Q: What does PBEsol give for Mg3ZnSeTe3 (Cm) ((100) in-plane biaxial strain of -1.5%)?
A: The softest optical mode frequency at q = 0 (negative if unstable) is 35.74 1/cm.